- gallium nitride (GaN), (N_i–H_i) defect complex, charge +1, spin 1/2, about C1 symmetry, nucleus: Ga with 4 N at 1.91 to 1.92 Å, 1.91 Å from the atom with the most spin: DD-PBE0 on HSE06 geometries quadrupole coupling eQVzz/h of ⁶⁹Ga 21.5 MHz, net spin on the atom (in its Voronoi cell) -0.003 electrons
- beta-gallium(III) oxide, C_O center, charge +1, spin 1/2, on the O site with 3 Ga at a mean 1.87 Å, about Cs symmetry, nucleus: Ga with 5 O at 1.91 to 2.10 Å and 1 C at 2.27 Å, 2.27 Å from the atom with the most spin: PBEsol on HSE06 geometries (remark: this charge is never the stable one; the sign means little, as η is near 1) quadrupole coupling eQVzz/h of ⁶⁹Ga 10.4 MHz